Crystal, Symmetry, Functional, Remark, Hole effective mass (harmonic mean over directions) [m0]
Ag₆STeBr₂, #5, PBE, doubtful, 0.261